Calculated properties

compound	space group	case	method	remark	surface energy per unit area [J/m²]	experiment
AgMgGaTe3(310) surface	C222_1, #20	-	r2SCAN+rVV10	-	0.42	-
NaTl3Te2	C2/m	(30-1) surface	r2SCAN+rVV10	-	0.25	-
Cd3BeS4(100) surface	Pmn2_1, #31	-	r2SCAN	-	0.44	-
Ga2Si2O7(100) surface	C2/c, #15	-	r2SCAN	-	0.87	-
HfZr3C2(01-12) surface	R-3m, #166	-	r2SCAN	-	1.89	-
Sc4Zn(010) surface	C2/m, #12	-	PBEsol	-	1.31	-
KAg2SbS4(101) surface	I-42m, #121	-	r2SCAN+rVV10	-	0.34	-
Ho3S2	R-3m	(01-15) surface	r2SCAN	-	0.77	-
ordered chalcopyrite ZnSnP2(111) surface	-	-	r2SCAN	may be polar	0.96	-
MgNi4Pt(100) surface	F-43m, #216	-	r2SCAN	-	1.91	-
NiPdGe2(001) surface	P2_1/m, #11	no spin	r2SCAN	-	1.32	-
MgCdSn2As4(110) surface	I-4, #82	-	r2SCAN+rVV10	-	0.73	-
β-Si3N4(12-30) surface	P6_3/m, #176	-	r2SCAN+rVV10	-	2.64	Si3N4 (phase not stated): mean surface energy = 1.8 J/m² (clean powder surface)
wurtzite MgTe	P63mc	(20-21) surface	r2SCAN	may be polar	0.49	-
KRuF6(11-20) surface	R-3m, #166	-	r2SCAN	-	0.11	-
Ag2MgSnS4	P-42m	(001) surface	r2SCAN+rVV10	-	0.43	-
zircon-type BiVO4(310) surface	-	-	r2SCAN	-	0.46	-
K2Ti2O5	C2/m	(111) surface	r2SCAN	-	0.55	-
SrNdGaO4	I4mm	(100) surface	r2SCAN+rVV10	-	1.45	-
Li2PtIn(111) surface	F-43m, #216	-	r2SCAN+rVV10	-	0.97	-
Al2WO6(0001) surface	P-31m, #162	-	r2SCAN	may be polar	5.79	-
α-As2Te3(100) surface	C2/m, #12	-	r2SCAN+rVV10	-	0.21	-
NaAg4Ga2(112) surface	I4/mmm, #139	-	r2SCAN	-	0.71	-
hexagonal MgB2(10-12) surface	-	-	r2SCAN	-	2.09	-